According to r²SCAN with a full core hole, an O atom (neighbours Ga at 1.81 Å (which has 4 O), In at 2.04 Å (4 O), Zn at 2.40 Å (5 O); 3.43 Å from the defect) at an O vacancy (charge 0; the missing O was bonded to 1 In and 2 Zn; nearest metals In at 2.0 Å, Zn at 2.2 Å, Zn at 2.6 Å, Ga at 3.1 Å and Ga at 3.3 Å) in amorphous InGaZnO4 of low density (4.75 g/cm³) (1 eV broadening, energy scale calibrated to ZnO's measured peak) (remark: such values missed their lab check; a learned potential made the glass; includes a lasting rearrangement of the glass) has an O K-edge absorption threshold (taken at a cross-section of 0.25 Mb) of 530.73 eV, a center of mass of the O K-edge XAS spectrum between 528 and 548 eV of 538.08 eV, a location of the 1st of 2 maxima in the O K-edge absorption cross-section of 532.7 eV and a hν at the 2nd of 2 O K-edge absorption maxima of 535.0 eV.